Task: estimate the HSE06 result for LaGd2Al3Te6 (P1) (remark: doubtful: it includes the strain energy of another functional's geometry).
Answer: ΔH_mix relative to LaAlTe2 (Pm) and GdAlTe2 (Pm) 2.972 meV/atom